Simulation summary

Formula	Symmetry	Case	Method	Result
Sc₂HfPd	P4/mmm, No. 123	-	GGA-PBEsol	volume 19.7 Å3/atom
CaLaAuCu	F4̄3m, No. 216	-	r²SCAN	volume 24.2 Å3/atom
LaTi₂PdRh	Fmm2, No. 42	-	r²SCAN	electronic density of states near the Fermi level (within about 0.4 eV) 0.854 states/eV per atom; largest normal-mode wavenumber at the simulation cell's Brillouin-zone center 301.7 cm^-1; mixing energy relative to LaTi₂Rh₂ and LaTi₂Pd₂ in the I4/mmm structure -15.47 meV/atom
YPb₂SbO₆	C2/m, No. 12	shear strain of +3% between the [001] and [010] directions	HSE	calculated VBM–CBM gap 3.38 eV